formula; symmetry; system; theory; remark; result
Sn₈Pb; I4/mmm; -; HSE06; doubtful; density of electronic states g(E) within roughly 0.2 eV on either side of the Fermi level 0.443 states/eV per atom
RhNi₄; I4/mmm; -; PBEsol; -; "density of electronic states g(E) within roughly 0.2 eV on either side of the Fermi level 1.633 states/eV per atom; spin polarization P close to the Fermi level -53.01 %; highest spin magnetic moment among all atomic sites 0.665 Bohr magnetons; orbital magnetic moment of the most magnetic element 0.051 Bohr magnetons"
HfSnPt₂S₈; P2/m; (001) biaxial strain, ε = -2%; r2SCAN+rVV10; -; calculated minimum direct band gap 1.376 eV
Ba₃Tb₂O₅Cl₂; I4/mmm; (110) biaxial strain, ε = +2.4%; HSE06; doubtful: the k-points may have missed a band edge, or a crossing of bands; calculated energy band gap 3.66 eV